{"compound": "rhombohedral Mg3ZnV2O8", "space_group": "R-3m, no. 166", "system": "+2.4% uniaxial strain parallel to [0001]", "method": "LAK", "net magnetic moment μ [μ_B/atom]": 0.14}